## hydroxylated α-cristobalite SiO₂(101) (single silanols, 4.9 OH/nm²), band of the Hf-O stretch of O bonded to Hf and In (mixed with the bend of OH bonded to Si; one mode per cell) at the reacting site after the step In-O-H* + HfCl4 → In-O-HfCl3* + HCl (earlier: InMe3 binds at O-H and loses Me as CH4, then H2O replaces the grafted group's Me with OH, releasing CH4 (twice)), 1.6 nm² cell
r²SCAN+rVV10 results
remark: such values missed their lab check in r2SCAN+rVV10; the product may have lower forms
vibrational frequency in the harmonic approximation: 883 cm-1

## HCOOH adsorbed on Mo(110) precovered with 3.6 PF3 per nm², 1.12 nm² cell
RPBE//rev-vdW-DF2 results
remark: the same calculation in rev-vdW-DF2 missed its lab check on clean surfaces
energy of adsorption (negative = exothermic): -0.67 eV
ΔΔE_ads vs. clean surface (positive = weaker binding): 0.00 eV

## a-GeS₂, reaction S-S + HCl → S-Cl + H-S of one molecule with one S-S bond, at one 2.06 Å bond picked for a low product, with the attacked S bonded to 1 S and 1 Ge, and the leaving S to 1 S and 1 Ge at an angle of 114° to the bond
r²SCAN on r²SCAN+rVV10 geometries results
remark: the same calculation in r2SCAN+rVV10 missed its lab check on reaction energies; a learned potential made the glass
net reaction energy E_rxn (reference: molecule in vacuum and empty glass matrix, negative values favorable): -0.08 eV

## hydrogen-passivated Ge(100)-2×1 surface with one hydrogen atom on each dimer atom, etch step (*Ge)2(*GeH)Ge(NH2) + HCl(g) → (*Ge)2GeCl(NH2) + *GeH2 (HCl breaking the Ge-Ge dimer bond), 1.28 nm² cell
r²SCAN+rVV10 results
Ge-Cl distance at the transition state (a bond that the reaction forms): 3.25 Å
Ge-H distance at the transition state (a bond that the reaction forms): 1.74 Å
chlorine–hydrogen separation in the transition state for the bond that breaks: 1.88 angstrom
TS bond distance of the Ge–Ge bond cleaved in the reaction: 3.10 angstrom
transition-state imaginary frequency ν‡ (lower limit): 659 cm-1

## amorphous In-Zn-O with In:Zn = 1:1, O atom (bonded to 3 In and 1 Zn; 3.93 Å from the defect) at an O vacancy with one H 3.6 Å away (charge -1; as H on metal; the missing O was bonded to 1 In and 3 Zn; the metals nearest to the vacant site are In at 2.0 Å, Zn at 2.1 Å, In at 2.4 Å, In at 2.6 Å and Zn at 3.1 Å)
HSE06 on r²SCAN geometries results
remark: such values missed their lab check; a learned potential made the glass; it may ionize in a larger cell; metals trap two of the electrons, and in HSE06 such forms are almost never as stable as charge +1
¹⁷O quadrupolar coupling constant C_Q: -1.95 MHz

## gaseous Al(CH3CH2O)(CH3)2
ωB97X-D3(BJ) results
electric dipole moment: 1.03 D

## lanthanum segregated at the Mo(001)∥TiN(001) coincidence interface, substituting on the most open Mo site, one solute atom per 0.79 nm², matched at 8:9 surface cells, rotated by 45°, TiN strained by -0.7% and -0.7%
DFT (r2SCAN) results
remark: not checked against measurements; an idealized interface, with no sites tried inside the TiN
ΔE_seg (bulk Mo substitutional reference, negative = exothermic segregation): -3.19 eV

## amorphous In-Ga-Zn oxide (In:Ga:Zn = 3:2:1), In atom (bonded to 6 O; 3.42 Å from the defect) at interstitial H (charge +1; as a hydroxyl; nearest metals Ga at 2.4 Å, In at 2.5 Å, In at 2.8 Å, In at 2.9 Å and In at 3.0 Å)
HSE06 on r²SCAN geometries results
remark: such values missed their lab check, which had only other elements; a learned potential made the glass
¹¹⁵In quadrupolar coupling constant C_Q: 193 MHz

## reaction Ir(C₂H₄)* → Ir* + C₂H₄* on Al/Ir-terminated IrAl(110) precovered with 5.9 AlCl per nm², 1.02 nm² cell
RPBE//rev-vdW-DF2 results
remark: the layer rearranges into a higher form than its reference, and a lower one may exist; only an estimate, as no saddle converged; the clean surface's value is doubtful
transition-state destabilisation relative to the clean surface, both energies referenced to the gas (positive = less stable): -0.40 eV

## amorphous Ga-Zn-O with Ga:Zn = 2:1, Ga atom (bonded to 4 O at 1.81 to 1.95 Å), defect-free, quenched sample 6
LAK on r²SCAN geometries results
remark: such values missed their lab check; a learned potential made the glass
⁷¹Ga C_Q: 22.9 MHz

## hafnium disilicide (HfSi₂) [No. 63], freestanding nanowire (growth direction [100], diameter 1.48 nm), 39 atoms per repeat, as Hf13Si26
PBEsol + non-self-consistent spin-orbit coupling on rescaled r²SCAN geometries results
remark: partly reconstructed from the ideal cut
electronic density of states at the Fermi energy, N(EF): 0.400 states/(eV atom)

## amorphous In-Zn-O with In:Zn = 1:2, O atom (bonded to 2 In and 2 Zn; 3.41 Å from the defect) at an O vacancy with one H 2.9 Å away (charge -1; as H on metal; the missing O was bonded to 4 Zn; the metals nearest to the vacant site are Zn at 1.5 Å, Zn at 1.6 Å, Zn at 1.8 Å, Zn at 2.3 Å and Zn at 3.2 Å)
HSE06 on r²SCAN geometries results
remark: such values missed their lab check; a learned potential made the glass; it may ionize in a larger cell; metals trap two of the electrons, and in HSE06 such forms are almost never as stable as charge +1
¹⁷O quadrupolar coupling constant C_Q: 1.96 MHz